Calculated properties

1. monoclinic P21/c ZrO2 co-doped with Sr (6.25%) and Ta (12.5%) on the cation sublattice, unstressed, disorder represented by a single Zr26Ta4Sr2O64 quasirandom cell: hybrid DFT (HSE06) (remark: not checked against measurements) shortest cell edge in the pseudocubic setting 5.169 Å, intermediate axis length of the pseudocubic unit cell 5.209 Å, longest pseudocubic lattice parameter 5.330 Å
2. VN in P-6m2, Au on V's site: DFT (r2SCAN) partial charge on gold from Bader analysis 0.23 e, Au site moment, m(Au) 0 μB, defect relaxation volume 7.5 Å3, nearest Au–N separation 2.25 Å, nearest Au–V separation 2.62 Å